Computed values

With PBEsol at r2SCAN's lattice, we obtain for C on the Si site (CSi) in 4H-SiC (4H polytype, charge state 0, C_3v symmetry) an average C–C bond length over 4 bonds to the defect C of 1.660 Å.